{"formula": "reaction Ta(NH2)* → Ta* + NH2* on N-terminated ε-TaN(10-11)", "xc": "rev-vdW-DF2", "d(Ta–N) at the transition state for the bond being cleaved [angstrom]": 3.24, "modulus of the imaginary harmonic frequency of the transition structure on a rigid slab [cm^-1]": 146, "net Bader charge of the adsorbate at the transition state [e]": 0.35, "ZPE correction to E_a,fwd [eV]": -0.03}